First-principles data

Formula & Symmetry & Case & Method & Result & expt. \\
\hline
Cu1 I5 Y4 & C2/m & - & r²SCAN & MFP below which phonons contribute 50% of κ$_{lat}$ at 300 K (r²SCAN, BTE) 11.5 nm; τ$_{4ph}$⁻¹/τ$_{tot}$⁻¹ for heat-carrying modes (r2SCAN-BTE, T = 300 K) 7.9 % & - \\
Cd1 Te1 & - & - & QSGW with the vertex & QP energy gap at the vertex-corrected QSGW level 1.88 eV; smallest direct gap in vertex-corrected quasiparticle self-consistent GW 1.88 eV & band gap 1.45 eV (cubic), band gap 1.45 eV (298 K) \\
CaV3O8 & P21/m & - & r2SCAN+U & magnetic moment per atom 0.0 μB per atom & - \\
Hf3 N1 Zn1 & Pm-3m & - & r2SCAN+rVV10 & bulk modulus B 168 GPa & - \\
Ce1 Ru2 Si2 & I4/mmm & - & r2SCAN+rVV10 & formation energy -0.9 eV per atom & - \\
Ca7Sb3N2 & I4/mmm & - & GGA-PBEsol & volume per atom 24 Å³ per atom & - \\
Tl4As2O7 & C2/c & (001) surface & r2SCAN+rVV10 & valence band maximum below the vacuum level 5.4 eV & - \\
ZnWO4 & P2/c & - & r2SCAN+U & computed min. direct gap 3.47 eV & - \\